Li2CeN2 (P-3m1), (10-11) surface, 8.0 Å film / PBEsol / E_vac − E_CBM: 1.94 eV